With r2SCAN+D3(BJ)-ATM, we obtain for the ScBi2S4Cl(010) surface (C2/m) (3.9 Å thick) (remark: doubtful: it includes the strain energy of another functional's geometry) an E_surf of 0.4 J/m2.
Calculations on the intermetallic EuGa(001) surface (C2/m) (10.5 Å thick) with BEEF-vdW (remark: doubtful: it includes the strain energy of another functional's geometry) yield an E_surf of 0.6 J/m2.
With HSE12, we obtain for the MgCdSSe(010) surface (Pm) (10.4 Å thick) (remark: doubtful: it includes the strain energy of another functional's geometry) an E_surf of 0.5 J/m2.
Calculations on a (010)-oriented surface of barium tin telluride (BaSn2Te3) (C2/c) (9.9 Å thick) with PET-OMat-S (machine-learned potential) yield an E_surf of 0.2 J/m2.
Calculations on the intermetallic Sc2Pd2Sn(100) surface (P4/mbm) (15.0 Å thick) with PET-OMAD-S (machine-learned potential) yield an E_surf of 1.4 J/m2.
With r2SCAN+D3(BJ), we obtain for the (010) surface of Fr2Zn2Te3 (C2/m) (11.2 Å film) (remark: doubtful: the cell's symmetry or starting geometry may have kept it from a lower structure) an E_surf of 0.2 J/m2.
With PET-OMAD-S (machine-learned potential), we obtain for the (100) surface of Mg2YIn3 (Cmmm) (4.5 Å film) an E_surf of 0.8 J/m2.
Calculations on the intermetallic Ni7In3(100) surface (C2/m) (13.0 Å thick) with OFR2 (remark: doubtful: it includes the strain energy of another functional's geometry) yield an E_surf of 1.5 J/m2.
With EAM (force field), we obtain for the intermetallic Co4Ni3(110) surface (Immm) (4.0 Å thick) an E_surf of 3.1 J/m2.
Calculations on a (100)-oriented surface of chromium tin oxide (CrSnO4) (I-4m2) (7.6 Å thick) with MACE-MPA-0 (machine-learned potential) yield an E_surf of 0.7 J/m2.
With HSE, we obtain for the (110) surface of Hf2Pd3Ag (P4mm) (4.8 Å film) (remark: doubtful: it includes the strain energy of another functional's geometry) an E_surf of 1.5 J/m2.
Calculations on the intermetallic NbRuNiAl(110) surface (F-43m) (6.4 Å thick) with HISS (remark: doubtful: it includes the strain energy of another functional's geometry) yield an E_surf of 2.1 J/m2.
With r2SCAN+rVV10, we obtain for a (001)-oriented surface of hafnium chromium nitride (Hf2CrN3) (I4/mmm) (19.7 Å thick) (remark: doubtful: it includes the strain energy of another functional's geometry) an E_surf of 1.4 J/m2.
Calculations on the intermetallic Nb5W4Al(101) surface (P4/mmm) (12.7 Å thick) with GGA-PBEsol yield an E_surf of 3.3 J/m2.
Calculations on the intermetallic Pt3Au2Cu4(100) surface (C2/m) (16.0 Å thick) with PET-MAD-S 1.6 (machine-learned potential) yield an E_surf of 1.7 J/m2.
With GGA-PBEsol, we obtain for the intermetallic Pt3Ag2(101) surface (I4/mmm) (8.3 Å thick) an E_surf of 1.7 J/m2.